Computed values

When CsC2 (R-3m) is calculated with r2SCAN+rVV10, the volume is 35.8 Å^3/atom.